DFT results

1. NiAgS4 in P2/c, neutral Ni-on-Ag antisite, 24-atom cell: HSE06 density of states within about 0.4 eV of the Fermi level 0.306 states/eV per atom
2. Mg<sub>3</sub>TiTa<sub>3</sub>N<sub>8</sub> in R-3m, neutral vacant Ta site, 30-atom cell: PBEsol density of states within about 0.4 eV of the Fermi level 0.250 states/eV per atom
3. Li<sub>2</sub>ScMnS<sub>4</sub> in P2/m: PBEsol density of states within about 0.4 eV of the Fermi level 0.262 states/eV per atom, spin polarisation near the Fermi level 61.58 %, largest spin moment on one atom 3.613 μB
4. Sr<sub>2</sub>Ca<sub>6</sub>IrPd in Fm-3m, neutral N in an interstitial position, 40-atom cell: r2SCAN density of states within about 0.4 eV of the Fermi level 0.658 states/eV per atom